NbRu2Ti (P4/mmm), substitutional Au impurity at the Ru site, 1 out of 16
functional: GGA-PBEsol
substitution energy E_sub: 1.03 eV

libethenite (Cu2HO5P), substitutional N impurity at the O site (site 2 of 4), 1 out of 20
functional: r2SCAN meta-GGA
remark: doubtful: it includes the strain energy of another functional's geometry
substitution energy E_sub: 4.26 eV

CuS (P42/mmc), substitutional Ag impurity at the Cu site, 1 out of 16
functional: r2SCAN+rVV10
remark: doubtful: it includes the strain energy of another functional's geometry
substitution energy E_sub: 0.40 eV

TiTaAlC (P-3m1), Ga substituting for Al, 1 in 8
functional: GGA-PBEsol
remark: doubtful: it includes the strain energy of another functional's geometry
substitution energy E_sub: -0.12 eV

Sc3InN4 (Pmmm), C substituting for N (site 3 of 5), 1 in 16
functional: r2SCAN meta-GGA
substitution energy E_sub: 3.63 eV

ordered Ga0.5Al0.5N (P3m1), substitutional O impurity at the N site (next to 3 Al and 1 Ga), 1 out of 18
functional: r2SCAN meta-GGA
remark: doubtful: it includes the strain energy of another functional's geometry
substitution energy E_sub: -0.05 eV

ordered Ge0.5Si0.5O2 (I-4), substitutional Al impurity at the Si site, 1 out of 5
functional: rSCAN
remark: doubtful: it includes the strain energy of another functional's geometry
substitution energy E_sub: 2.81 eV

Hg3Li (P63/mmc), substitutional Cu impurity at the Li site, +1.2% (0001) epitaxial strain, dopant fraction 1/6
functional: GGA-PBEsol
substitution energy E_sub: 1.66 eV

ordered Hf0.5Ti0.5O2 (P21212), substitutional Ga impurity at the Ti site, 1 out of 4
functional: SevenNet-0 (machine-learned potential)
substitution energy E_sub: 5.24 eV

La3AlC (Pm-3m), Sb substituting for Al, 1 in 8
functional: GGA-PBEsol
substitution energy E_sub: -2.27 eV

β-TaNO (P21/c), Cl substituting for O, 1 in 8
functional: r2SCAN meta-GGA
substitution energy E_sub: 5.53 eV

ordered Ta0.8Nb0.2N (P-6m2), substitutional Zr impurity at the Nb site, 1 out of 4
functional: GGA-PBE
remark: doubtful: it includes the strain energy of another functional's geometry
substitution energy E_sub: -0.49 eV

CdMg3O6Zn2 (P3m1), substitutional F impurity at the O site (site 4 of 6), 1 out of 18
functional: GGA-PBE
substitution energy E_sub: -0.18 eV

Al3As2P (Cm), substitutional Mg impurity at the Al site (site 2 of 6), 1 out of 18
functional: DFT-LDA
remark: doubtful: it includes the strain energy of another functional's geometry
substitution energy E_sub: 1.10 eV

Pd5Ti3 (P4/mmm), substitutional In impurity at the Pd site (next to 5 Pd and 5 Ti), 1 out of 20
functional: r2SCAN meta-GGA
remark: doubtful: it includes the strain energy of another functional's geometry
substitution energy E_sub: 0.32 eV

C3Sn5 (P-43m), substitutional Ga impurity at the Sn site (4-fold site), 1 out of 20
functional: GGA-PBE
substitution energy E_sub: -0.61 eV

NPY2 (R-3m), substitutional La impurity at the Y site, 1 out of 14
functional: GGA-PBE
remark: doubtful: it includes the strain energy of another functional's geometry
substitution energy E_sub: 0.82 eV

ordered W0.25Mo0.75N (P-3m1), substitutional C impurity at the N site (next to 6 Mo), 1 out of 16
functional: GGA-PBEsol
substitution energy E_sub: 0.58 eV

C2HfNb (Pmmm), substitutional Y impurity at the Hf site, +0.8% (100) biaxial strain ({110} of the parent cubic lattice), 1 out of 8 replaced
functional: DFT-LDA
remark: doubtful: it includes the strain energy of another functional's geometry
substitution energy E_sub: 1.67 eV

AlAsB2Sb2 (P3m1), substitutional Sn impurity at the Sb site (4-fold site), 1 out of 8
functional: PBE+D3
remark: doubtful: it includes the strain energy of another functional's geometry
substitution energy E_sub: 0.48 eV

LaB6 (Pm-3m), Zr substituting for La, 1 in 8
functional: PET-MAD-S 1.6 (machine-learned potential)
substitution energy E_sub: 3.09 eV

CMoN3Ti3 (Amm2), substitutional Bi impurity at the Mo site, 1 out of 4
functional: r2SCAN meta-GGA
remark: doubtful: it includes the strain energy of another functional's geometry
substitution energy E_sub: 5.76 eV

ordered Sb2S1.5Te1.5, substitutional Cl impurity at the S site (5-fold site) in a sheet, 1 out of 6
functional: GGA-PBE
substitution energy E_sub: -0.28 eV

Cu3Au-type Ag3Au, substitutional Zn impurity at the Au site, 1 out of 8
functional: MACE-MPA-0 (machine-learned potential)
substitution energy E_sub: 0.08 eV